Computed values

Within DFT (r2SCAN), an added bromine atom in amorphous Ru50Ta50 (in one cell, at the most stable site, with nearby atoms Ru 2.56, Ta 2.60, Ta 2.66, Ta 2.69, Ru 2.80, Ru 2.84, Ta 2.84, Ta 3.06 Å away) (remark: a most stable site has a host atom moved to another place, and a lower one may have been missed; a learned potential made the glass) is found to have a bromine vibrational wavenumber in the fixed host (lowest of three modes) of 125 cm⁻¹, a Br vibrational frequency (host atoms fixed, middle of three modes) of 147 cm⁻¹ and a highest of the three normal-mode frequencies of bromine in a rigid host of 189 cm⁻¹. An O atom (bonded to 3 In and 1 Zn at 1.99 to 2.26 Å) in amorphous indium gallium zinc oxide with an atomic ratio of In:Ga:Zn = 2:1:2 (undefected host, quenched structure no. 6) was studied in LAK on r2SCAN geometries (remark: such values missed their lab check; a learned potential made the glass), where its C_Q(¹⁷O) equals -2.21 MHz. The band of the O-H stretch of hydrogen-bonded OH bonded to two Hf (3 modes per cell) at the reacting site before the step N-H* + MoO2Cl2 → N-MoO2Cl* + HCl on m-HfO2(001), aminated, with bridging NH2 and bridging OH densities of 3.8 and 3.8 per nm² respectively (cell area 1.1 nm²) was studied in r2SCAN+rVV10, where its bond length averaged over the stretching bonds equals 0.997 Å, its k_∥ (Cartesian, interatomic, along the bond) equals 33.4 eV/Å² and its d(H···O) equals 1.71 Å. Within DFT (r2SCAN), an O atom (bonded to 2 In and 2 Zn; 2.91 Å from the defect) at an O vacancy (charge +2; the missing O was bonded to 1 In and 2 Zn; nearest metals Zn at 2.1 Å, Zn at 2.1 Å, In at 2.5 Å, In at 3.4 Å and Zn at 3.5 Å) in amorphous In-Zn oxide (In:Zn = 1:1) (remark: such values missed their lab check; a learned potential made the glass) is found to have a C_Q(¹⁷O) of 2.02 MHz and a quadrupole asymmetry parameter η of 0.38. Si2Zr (Cmcm, #63) was studied in RPBE on r2SCAN geometries, where its heat of formation equals -0.63 eV atom⁻¹. Experiment gives it a formation enthalpy of -159 kJ/mol, or -0.549 eV/atom (C49, 298 K). A hydroxyl's O at an O vacancy holding two H (charge +2) in amorphous In-Ga-Zn oxide (In:Ga:Zn = 1:1:4) was studied in LAK ΔSCF on r2SCAN geometries (remark: a learned potential made the glass; without the cell's charged background, about 0.2 eV higher per unit of positive charge; some sites aren't minima in HSE06), where its site-averaged O 1s CLS (6 sites, site BE minus mean O BE in the defect-free film) equals 1.56 eV, its XPS binding-energy shift of O 1s from the oxygen average in the defect-free film (lowest value among 6 sites) equals 0.99 eV and its O 1s core-level binding energy shift relative to the O average in the defect-free film (maximum over 6 sites) equals 2.07 eV. the dissociation of adsorbed SiH(CH3)3 to adsorbed Si(CH3)3 and H on Ru(0001) with 2.5 preadsorbed acetylacetonate ligands per nm² (1.59 nm² cell, acac: acetylacetonate) was studied in harmonic transition-state theory on r2SCAN+rVV10//rev-vdW-DF2 (remark: the same calculation in rev-vdW-DF2 missed its lab check on clean surfaces' barriers; the barrier may be far too high, as the top wasn't joined to the reactant; any barrier to entering the layer is left out; no saddle, as the path falls straight to the products; may be too fast, as any rise to the separated fragments isn't counted), where its log₁₀ of the reaction probability per gas-surface collision at 300 °C, without blocking by the layer equals -2.2. Within DFT-PBEsol, the band of the Si-O stretch of OH bonded to Si (mixed with the bend of OH bonded to Si; motion of the slab's own bonds; the lower in wavenumber of 2 such; 2 modes per cell) at the reacting site before the step B-O-H* + Hf(NMe2)4 → B-O-Hf(NMe2)3* + HNMe2 (earlier: BCl3 binds at O-H and loses Cl as HCl, then H2O replaces the grafted group's Cl with OH, releasing HCl (twice)) on α-cristobalite SiO2(101) slab bearing 4.9 single silanols (≡Si-OH) per square nanometer of surface (cell area 1.6 nm²) (remark: not checked against measurements; rough, from few k-points) is found to have an infrared band strength per cell, summed over the two in-plane axes of 71 km/mol.